First-principles data

transition-state theory on rev-vdW-DF2//r2SCAN+rVV10 gives the reaction O-H* + MoO2Cl2 → O-MoO2Cl* + HCl at a full inhibitor layer of acetylacetone (enol) (bound by Hacac + OH* → C5H7O2* + H2O; 0.7 per nm²) on methylated amorphous SiO₂ with 2.8 × 10¹⁴ Si-CH₃/cm² and 1.4 × 10¹⁴ OH/cm² (SiOCH model) (10 Pa gas pressure, 1.45 nm² cell) (remark: not checked against measurements; one patch of a glass that a learned potential made; the slab may have a lower form; with estimated vibrations) a kB T² d ln k/dT for the reaction from the adsorbed state at 400 °C of 1.81 eV, a log10(k/s⁻¹) from the adsorbed state at 400 °C of -1.2, a base-10 logarithm of the reverse rate coefficient in s⁻¹ at 400 °C of 5.3 and a log10 of the reactive uptake coefficient at 400 °C of -15.7.